Calculated properties

orthorhombic ordered Ba0.75Sr0.25Te in Cmmm | r²SCAN+rVV10 | nearest neighbours (Sr–Te): 3.41 Å | nearest neighbours (Ba–Te): 3.47 Å